Computed values

compound	space group	theory	remark	mixing energy relative to InGaAl2O6 and ScGaAl2O6 in the Cm structure [meV atom⁻¹]
Al4Ga2InScO12	P1	revPBE	doubtful: it includes the strain energy of another functional's geometry	2.192